Calculated properties

C13H8BrClFNO in P-1, no. 2 was studied in r2SCAN+rVV10, where its minimum hydrogen–oxygen bond distance d_min equals 1.03 Å, its minimum carbon–hydrogen bond distance d_min equals 1.08 Å, its minimum carbon–nitrogen bond distance d_min equals 1.29 Å, its minimum carbon–oxygen bond distance d_min equals 1.33 Å, its minimum carbon–fluorine bond distance d_min equals 1.35 Å and its smallest carbon–carbon separation d_min equals 1.38 Å.